DFT results

At the SG4 level, the (110) face of tetragonal Zr4AuAg (#123) (slab thickness = 6.9 Å) (remark: doubtful: it includes the strain energy of another functional's geometry) shows a surface energy of 1.91 J/m².

At the SevenNet-l3i5 (machine-learned potential) level, the (010) face of monoclinic CsHgFCl2 (#11) (slab thickness = 4.5 Å) (remark: doubtful: the cells may differ in a second way, such as a distortion that only some of them made, so their differences needn't come from the stated change) shows a surface energy of 0.08 J/m².

According to SCAN+rVV10, the (11-20) face of rhombohedral RbCrSe2 (#160) (slab thickness = 7.6 Å) (remark: doubtful: it includes the strain energy of another functional's geometry) has a surface energy of 0.57 J/m².

At the hybrid DFT (HSE06) level, the (11-20) face of rhombohedral Mg2Pb3S3Se2 (#166) (slab thickness = 6.0 Å) shows a surface energy of 0.53 J/m².

At the SevenNet-l3i5 (machine-learned potential) level, the (11-20) face of trigonal ThCu2P2 (#164) (slab thickness = 5.9 Å) shows a surface energy of 0.89 J/m².

At the r2SCAN+SOC level, the (100) face of tetragonal BaRhIrSn2 (#129) (slab thickness = 6.9 Å) (remark: doubtful: it includes the strain energy of another functional's geometry) shows a surface energy of 0.91 J/m².

At the MS0 level, the (001) face of monoclinic K2TiBr4I2 (#12) (slab thickness = 6.2 Å) (remark: doubtful: it includes the strain energy of another functional's geometry) shows a surface energy of 0.06 J/m².

According to DFT (r2SCAN), the (10-10) face of hexagonal close-packed Ba (slab thickness = 15.0 Å) has a surface energy of 0.34 J/m².

According to DFT (r2SCAN), the (010) face of double perovskite Ca2FeOsO6 (#14) (slab thickness = 8.3 Å) has a surface energy of 1.47 J/m².

At the HSE03 level, the (11-20) surface of Ru3RhPt2 (P3m1) (5.4 Å film) (remark: doubtful: it includes the strain energy of another functional's geometry) shows a surface energy of 2.89 J/m².

At the PET-OMat-S (machine-learned potential) level, the (100) surface of Ba5Mg (C2/m) (13.6 Å film) shows a surface energy of 0.19 J/m².

According to DFT (PBEsol), the (0001) face of hexagonal CmCl3 (#176) (slab thickness = 4.1 Å) has a surface energy of 0.11 J/m².

At the DFT (r2SCAN) level, the (11-20) face of trigonal V2PdAgS4 (#164) (slab thickness = 6.2 Å) shows a surface energy of 1.06 J/m².

At the DFT (LDA) level, the (110) face of tetragonal ZrPt5Zn4 (#123) (slab thickness = 6.1 Å) (remark: doubtful: it includes the strain energy of another functional's geometry) shows a surface energy of 2.19 J/m².

According to hybrid DFT (HSE06), the (100) surface of ZrPd2Au (I4/mmm) (6.0 Å film) (remark: doubtful: it includes the strain energy of another functional's geometry) has a surface energy of 1.91 J/m².

At the SG4 level, the (100) face of triclinic Pt2Cu13 (#2) (slab thickness = 10.6 Å) (remark: doubtful: it includes the strain energy of another functional's geometry) shows a surface energy of 1.96 J/m².

According to PET-OMat-S (machine-learned potential), the (10-10) surface of BaMg2FeH8 (P-3m1) (11.7 Å film) has a surface energy of 0.41 J/m².

According to DFT (PBEsol), the (110) face of tetragonal VNi2Al (#123) (slab thickness = 3.7 Å) has a surface energy of 2.27 J/m².

According to DFT (r2SCAN), the (11-20) face of trigonal CsCaSbBr6 (#149) (slab thickness = 3.7 Å) has a surface energy of 0.18 J/m².

At the rVV10 level, the (001) surface of TiTaSn (I4/mmm) (7.3 Å film) shows a surface energy of 0.97 J/m².

At the HISS level, the (100) face of orthorhombic Ti5Si (#65) (slab thickness = 5.9 Å) (remark: doubtful: it includes the strain energy of another functional's geometry) shows a surface energy of 1.89 J/m².

At the PET-MAD-S 1.6 (machine-learned potential) level, the (11-20) face of hexagonal HfZrPd4In2 (#187) (slab thickness = 11.2 Å) shows a surface energy of 1.58 J/m².

According to DFT (r2SCAN), the (001) surface of Ir2Ni (Immm) (11.7 Å film) has a surface energy of 3.55 J/m².

According to DFT (r2SCAN), the (010) face of orthorhombic BaMnF4 (#36) (slab thickness = 7.5 Å) (remark: not the ground state) has a surface energy of 0.36 J/m².

According to optB88-vdW, the (110) face of tetragonal Zr2MoAu (#123) (slab thickness = 7.2 Å) (remark: doubtful: it includes the strain energy of another functional's geometry) has a surface energy of 1.91 J/m².

According to DFT (LDA), the (010) surface of Pb3S2Te (C2/c) (13.0 Å film) (remark: doubtful: it includes the strain energy of another functional's geometry) has a surface energy of 0.37 J/m².

According to PET-OMat-S (machine-learned potential), the (010) face of orthorhombic Rh6Zn5B (#71) (slab thickness = 8.9 Å) has a surface energy of 1.55 J/m².

According to r2SCAN+SOC, the (110) face of tetragonal Ta2MoGa (#123) (slab thickness = 7.0 Å) has a surface energy of 2.22 J/m².

According to DFT (PBEsol), the (11-20) face of trigonal KNaPH (#156) (slab thickness = 9.9 Å) has a surface energy of 0.43 J/m².

According to DFT (r2SCAN), the (101) face of tetragonal ordered CoGa0.8Al0.2 (#123) (slab thickness = 11.1 Å) (remark: doubtful: the cells may be in different spin or electronic states, so their differences needn't come from the stated change) has a surface energy of 2.08 J/m².

According to LAK, the (11-20) surface of B2PSb (R3m) (8.6 Å film) (remark: doubtful: it includes the strain energy of another functional's geometry) has a surface energy of 1.01 J/m².

At the PET-OMat-S (machine-learned potential) level, the (010) surface of Ti3W4 (Fmm2) (11.3 Å film) shows a surface energy of 2.40 J/m².